First-principles data

[r²SCAN] WGeSi [I4mm]: elastic constant C33 = 468.7 GPa, elastic constant C44 = 186.0 GPa, Poisson's ratio (Hill average) = 0.174, longitudinal speed of sound in a polycrystal = 6.327 km/s, transverse speed of sound in a polycrystal = 3.976 km/s, elastic Debye temperature = 537.9 K
[r²SCAN] Ni3Ti2S2 [R-3m]: elastic constant C33 = 275.2 GPa, elastic constant C44 = 73.48 GPa, Poisson's ratio (Hill average) = 0.313, longitudinal speed of sound in a polycrystal = 6.012 km/s, transverse speed of sound in a polycrystal = 3.137 km/s, elastic Debye temperature = 439.7 K
[PBEsol] WTaGe4 [P4/mmm]: elastic constant C33 = 374.3 GPa, elastic constant C44 = 171.3 GPa, Drude plasma energy (mean over directions) = 4.052 eV, Drude plasma energy (in the basal plane) = 4.556 eV, Drude plasma energy (along c) = 2.785 eV, resistivity times mean free path, ρλ (mean over directions) = 19.23 10⁻¹⁶ Ω m²
[PBEsol] wurtzite SiC: elastic constant C33 = 546.8 GPa, elastic constant C44 = 150.5 GPa, Poisson's ratio (Hill average) = 0.173, Vickers hardness (empirical estimate) = 27.98 GPa, longitudinal speed of sound in a polycrystal = 12.07 km/s, transverse speed of sound in a polycrystal = 7.587 km/s; vs experimental value: SiC (phase not stated): Knoop hardness = 2600 kgf/mm² (298 K), longitudinal speed of sound = 11.6 km/s, transverse speed of sound = 7640 m/s (ceramic, density 3.1 g/cm3, acoustic microscopy pulse echo); SiC (α, P63mc): Poisson's ratio = 0.19 (ceramic)
[PBEsol] Ag2NbTa [P4/mmm]: elastic constant C33 = 214.2 GPa, elastic constant C44 = 95.54 GPa, Drude plasma energy (mean over directions) = 7.003 eV, Drude plasma energy (in the basal plane) = 7.780 eV, Drude plasma energy (along c) = 5.106 eV, resistivity times mean free path, ρλ (mean over directions) = 6.750 10⁻¹⁶ Ω m²
[PBEsol] HgCdS2 [P3m1]: elastic constant C33 = 93.59 GPa, elastic constant C44 = 13.85 GPa, Poisson's ratio (Hill average) = 0.376, longitudinal speed of sound in a polycrystal = 3.645 km/s, transverse speed of sound in a polycrystal = 1.626 km/s, elastic Debye temperature = 186.4 K
[PBEsol] ZnMgSSe [P3m1], (0001) biaxial strain, ε = -1.5%: elastic constant C33 = 120.5 GPa, elastic constant C44 = 15.49 GPa, energy relative to the unstrained cell = 3.898 meV/atom, mean in-plane stress, positive in tension = -1.685 GPa, Poisson's ratio (Hill average) = 0.353, longitudinal speed of sound in a polycrystal = 4.947 km/s
[PBEsol] Ti2RuCu [P4mm]: elastic constant C33 = 245.6 GPa, elastic constant C44 = 82.49 GPa, Drude plasma energy (mean over directions) = 4.078 eV, Drude plasma energy (in the basal plane) = 3.911 eV, Drude plasma energy (along c) = 4.393 eV, resistivity times mean free path, ρλ (mean over directions) = 9.761 10⁻¹⁶ Ω m²